First-principles data

| formula | case | functional | remark | surface stress along the 6.20 Å cell edge (tensile positive) [N/m] | surface stress ⊥ 6.20 Å cell edge (+ tensile, − compressive) [N/m] | magnitude of the surface stress fxy (x along the 6.20 Å cell edge) [N/m] |
|---|---|---|---|---|---|---|
| a free-standing (0001) film of 2 cation layers cut from wurtzite (P63mc) AlN | 2×2 cell, with 3 × (OH⁻ added on the positive face and H⁺ added on the negative face) per 33 Å² cell | r2SCAN+rVV10 | not checked against measurements; it may have no barrier to the lower form; only metastable | 0.24 | 1.20 | 1.05 |